1. SiHCl2 adsorbed on Co/Si-terminated CoSi(100) precovered with 8.5 Cl per nm², 1.17 nm² cell: rev-vdW-DF2 (remark: the surface itself rearranges) net QTAIM charge on the adsorbate 0.03 e